According to r2SCAN, an O atom (bonded to 2 In and 2 Zn; 3.36 Å from the defect) at interstitial H (charge +1; as a hydroxyl; nearest metals Zn at 2.5 Å, Zn at 2.5 Å, Zn at 2.7 Å, Zn at 2.7 Å and In at 2.8 Å) in amorphous In-Zn oxide (In:Zn = 1:2) (remark: not checked against measurements; a learned potential made the glass; without the cell's charged background, about 0.2 eV higher per unit of positive charge; with the core hole its sign may differ) has an O 1s BE shift (initial state only) vs. mean O BE of the defect-free film of 0.46 eV and an initial-state contribution to the O 1s binding energy shift, referenced to the same atom with no defect present of 0.46 eV.